Calculated properties

Q: What does ωB97X-D3(BJ) give for gaseous Fe(CO)3(SMe2)⁺ (doublet, cation of: tricarbonyl(dimethyl sulfide)iron) (remark: a ground state's spin is unsure)?
A: The largest C-Fe-S angle is 175 degrees.

Q: What does ωB97X-D3(BJ) give for gaseous Fe(CO)3(SMe2)⁻ (doublet, anion of: tricarbonyl(dimethyl sulfide)iron)?
A: The largest C-Fe-S angle is 116 degrees.